Gd-doped layered hexagonal Al0.67Sc0.33N (2.08% of cation sites, layers held flat) (zero stress, one Al31Sc16GdN48 special quasirandom structure (SQS)) was studied in HSE06 on r2SCAN+rVV10 geometries (remark: not checked against measurements), where its relative energy with respect to the wurtzite phase equals 81.4 meV per formula unit.

zinc blende Al0.83Sc0.17N with Lu on 2.08% of the cation sites (stress-free, one quasi-random Al39Sc8LuN48 cell) was studied in LDA (remark: not checked against measurements), where its relative energy with respect to the wurtzite phase equals 73.3 meV per formula unit.

lanthanum-doped zinc blende AlN, 4.17 at.% on the cation sublattice (zero stress, one Al46La2N48 special quasirandom structure (SQS)) was studied in r2SCAN+rVV10 (remark: not checked against measurements), where its relative energy with respect to the wurtzite phase equals 53.6 meV per formula unit.

layered hexagonal (held flat) Al0.83Sc0.17N with compensating vacancies on 2.08% of the cation sites and compensating vacancies on 2.08% of the N sites (zero stress, one Al39Sc8N47 special quasirandom structure (SQS)) was studied in PBEsol (remark: not checked against measurements), where its relative energy with respect to the wurtzite phase equals 81.3 meV per formula unit.

(Be, Hf)-codoped AlN in the rocksalt structure (4.17% and 4.17% of cation sites, respectively) (zero stress, one Al44Be2Hf2N48 special quasirandom structure (SQS)) was studied in HSE06 on r2SCAN+rVV10 geometries (remark: the same calculation in r2SCAN+rVV10 missed its lab check), where its relative energy with respect to the wurtzite phase equals 289.6 meV per formula unit.

Within r²SCAN, layered hexagonal (held flat) Al0.67Sc0.33N with Gd on 16.7% of the cation sites (stress-free, one quasi-random Al24Sc16Gd8N48 cell) (remark: not checked against measurements) is found to have a relative energy with respect to the wurtzite phase of 120.2 meV per formula unit.

layered hexagonal (held flat) Al0.75Sc0.25N with Hf on 12.5% of the cation sites and compensating vacancies on 4.17% of the cation sites (stress-free, one quasi-random Al28Sc12Hf6N48 cell) was studied in PBEsol (remark: not checked against measurements), where its relative energy with respect to the wurtzite phase equals 33.4 meV per formula unit.

Within r2SCAN+rVV10, layered hexagonal (held flat) AlN with Yb on 33.3% of the cation sites (stress-free, one quasi-random Al32Yb16N48 cell) (remark: not checked against measurements) is found to have a relative energy with respect to the wurtzite phase of 179.7 meV per formula unit.

B3-type Al0.75Sc0.25N:Si with cation-site occupancies of 12.5% Si and 4.17% compensating vacancies (zero stress, one Al28Sc12Si6N48 special quasirandom structure (SQS)) was studied in LDA (remark: not checked against measurements), where its relative energy with respect to the wurtzite phase equals 85.1 meV per formula unit.

Within HSE06 on r2SCAN+rVV10 geometries, nonpolar layered hexagonal GaN in which the layers are held flat, magnesium substitutes for 6.25% of the cations and 2.08% of the nitrogen sites are left empty to compensate (zero stress, one Ga45Mg3N47 special quasirandom structure (SQS)) (remark: not checked against measurements) is found to have a relative energy with respect to the wurtzite phase of 424.9 meV per formula unit.

Within HSE06 on r2SCAN+rVV10 geometries, gadolinium-doped zinc blende Al0.75Sc0.25N, 8.33 at.% on the cation sublattice (zero stress, one Al32Sc12Gd4N48 special quasirandom structure (SQS)) (remark: not checked against measurements) is found to have a relative energy with respect to the wurtzite phase of 118.2 meV per formula unit.

Gd-doped layered hexagonal GaN (50% of cation sites, layers held flat) (zero stress, one Ga24Gd24N48 special quasirandom structure (SQS)) was studied in r2SCAN+rVV10 (remark: not checked against measurements), where its relative energy with respect to the wurtzite phase equals 171.2 meV per formula unit.

rock salt Al0.67Sc0.33N with Y on 16.7% of the cation sites (stress-free, one quasi-random Al24Sc16Y8N48 cell) was studied in LDA (remark: the same calculation in r2SCAN+rVV10 missed its lab check), where its relative energy with respect to the wurtzite phase equals 13.4 meV per formula unit.

zinc blende AlN with Ca on 8.33% of the cation sites and O on 8.33% of the anion sites (stress-free, one quasi-random Al44Ca4N44O4 cell) was studied in r²SCAN (remark: not checked against measurements), where its relative energy with respect to the wurtzite phase equals 47.1 meV per formula unit.

Within r²SCAN, zinc blende Al0.67Sc0.33N with compensating vacancies on 2.08% of the cation sites and compensating vacancies on 2.08% of the N sites (stress-free, one quasi-random Al31Sc16N47 cell) (remark: not checked against measurements) is found to have a relative energy with respect to the wurtzite phase of 132.4 meV per formula unit.

rock salt Al0.67Sc0.33N with Zn on 6.25% of the cation sites and compensating vacancies on 2.08% of the N sites (stress-free, one quasi-random Al29Sc16Zn3N47 cell) was studied in HSE06 on r2SCAN+rVV10 geometries (remark: the same calculation in r2SCAN+rVV10 missed its lab check), where its relative energy with respect to the wurtzite phase equals 111.5 meV per formula unit.